alpha-quartz silicon(IV) oxide in P3₂21, S–As complex (S_O–As_Si), charge +1, atom: S with 1 As at 2.10 Å and 1 Si at 2.14 Å, part of the defect by HSE06 ΔSCF on r2SCAN geometries (remark: such values missed their lab check, which had only other elements) → core-level S 2p binding-energy shift (relative to S on O's site at charge 0) 2.33 eV